Computed values

Al2BaO6Te in Pm, no. 6; r2SCAN; formation enthalpy: -2.58 eV per atom
Ag5PO4 in P-1; r2SCAN+rVV10; formation enthalpy: -0.99 eV per atom
BiF5Sn in P21, no. 4; r2SCAN+rVV10; formation enthalpy: -2.53 eV per atom
MgCu2Ag in P3; r2SCAN; formation enthalpy: -0.09 eV per atom
manganese metagermanate in P63/mmc, no. 194; r2SCAN; formation enthalpy: -1.73 eV per atom
As4ScSr3Y in P21/m, no. 11; r2SCAN; formation enthalpy: -1.48 eV per atom
indium sesquiselenide in Cc, no. 9; r2SCANh; formation enthalpy: -0.72 eV per atom; vs observed: In2Se3 (phase not stated): formation enthalpy -82 kcal/mol (298 K)
W4Al in I4/m; r2SCAN; formation enthalpy: -0.01 eV per atom